DFT results

CuGeBi [No. 156] by DFT (r2SCAN) → lowest optical phonon frequency at Γ (imaginary shown as negative) 90.14 cm⁻¹
AlBP2 [No. 160], pressure: 1.5 GPa by PET-OMAD-S (machine-learned potential) → atomic volume 15.6 Å3/atom
Na2CsNbO4 [I-42m] by r²SCAN+D3(BJ) (remark: without LO-TO splitting) → highest Γ-point phonon frequency 812 cm⁻¹
ScZr2MgN [No. 123], (001) biaxial strain, ε = +1.6% by DFT (r2SCAN) → DOS near EF (about ±0.2 eV) 0.465 states/eV per atom, E_strain 7.970 meV/atom, ⟨σ∥⟩ (tension positive) 4.162 GPa